Calculated properties

1. glassy InGaZnO₄, Zn atom (bonded to 5 O; to 4 O without the defect; 3.77 Å from the defect) at an O vacancy (charge +2; the missing O was bonded to 1 In, 1 Ga and 1 Zn; nearest metals In at 2.1 Å, Ga at 2.3 Å, Zn at 2.4 Å, In at 3.0 Å and In at 3.4 Å): r2SCAN (remark: such values missed their lab check; a learned potential made the glass) ⁶⁷Zn quadrupolar coupling constant C_Q 32.7 MHz, electric field gradient asymmetry parameter 0.88